{"formula": "tetragonal Pt2Pd3 intermetallic", "sg": "I4/mmm, No. 139", "xc": "PBEsol", "compression modulus [GPa]": 239}
{"formula": "cubic W3Pb intermetallic", "sg": "Pm-3n, No. 223", "case": "biaxially strained by +0.5% in the (111) plane", "xc": "r2SCAN", "calculated band gap [eV]": 0.00}
{"formula": "tetragonal barium strontium zirconium oxide (BaSr3Zr4O12)", "sg": "P-42m, No. 111", "case": "biaxially strained by +1% in the (001) plane", "xc": "rigid-ion Morse (force field)", "volume [Å³ per atom]": 14.6}
{"formula": "monoclinic Hg1 Se2 Te1", "sg": "C2/m, No. 12", "xc": "rev-vdW-DF2", "remark": "doubtful", "unit-cell parameter a [Å]": 7.736, "average nearest-neighbor distance [Å]": 2.650}
{"formula": "MgSn", "sg": "Pm-3m", "xc": "PBEsol", "remark": "doubtful", "mean Fermi velocity ⟨v_F⟩ [10⁵ m/s]": 13.04}
{"formula": "rhombohedral F2 Np1 O2", "sg": "R-3m, No. 166", "case": "+3% [11-20] uniaxial strain, lateral dimensions fixed", "xc": "rVV10+SOC", "calculated band gap [eV]": 0.22}
{"formula": "monoclinic As3 Na2 Pb4 Rb2 Sb1", "sg": "Cm, No. 8", "case": "(001) biaxial strain, ε_∥ = +2%, ε_⊥ = 0", "xc": "HSE06", "average nearest-neighbor distance [Å]": 2.976, "min. Pb–1NN distance [Å]": 2.811, "longest Pb bond length in the first coordination shell [Å]": 3.000}
{"formula": "orthorhombic barium tin oxide (BaSnO2)", "sg": "Pmmn, No. 59", "xc": "r²SCAN+rVV10", "median energy of optical excitations [eV]": 5.731}